DFT results

compound & symmetry & case & method & remark & result \\
\hline
Li2CaGe(1 1 0) surface & Fm-3m & film thickness 9.3 Å & r²SCAN & - & density of states within about 0.2 eV of the Fermi level 0.039 states/eV per atom \\
FeIrPt6(1 0 0) surface & I4/mmm & film thickness 9.6 Å & HSE & - & density of states within about 0.2 eV of the Fermi level 0.495 states/eV per atom; spin polarisation near the Fermi level -5.39 %; largest spin moment on one atom 3.799 μB \\
ScRu3Sn2(10-10) surface & P-3m1 & film thickness 7.8 Å & HSE & - & density of states within about 0.2 eV of the Fermi level 0.420 states/eV per atom \\
V8Mo(1 0 1) surface & I4/mmm & film thickness 5.6 Å & HSE & - & density of states within about 0.2 eV of the Fermi level 0.729 states/eV per atom \\
UMoC2(0 0 1) surface & Pnma & film thickness 16.5 Å & LDA (VWN) & - & density of states within about 0.2 eV of the Fermi level 1.116 states/eV per atom \\
Sr3PtGa3Ge2 & P-62m & - & r²SCAN & doubtful & density of states within about 0.2 eV of the Fermi level 0.360 states/eV per atom \\
CuTeSe & P213 & (001) surface, 12.6 Å film & GGA-PBEsol & - & density of states within about 0.2 eV of the Fermi level 0.646 states/eV per atom \\
Sc5Co(1 0 0) surface & C2/m & film thickness 10.1 Å & GGA-PBEsol & - & density of states within about 0.2 eV of the Fermi level 1.480 states/eV per atom \\